DFT results

| crystal | symmetry | theory | atomic volume [Å^3/atom] |
|---|---|---|---|
| W4Mo4C3 | P2/m | r2SCAN | 13.1 |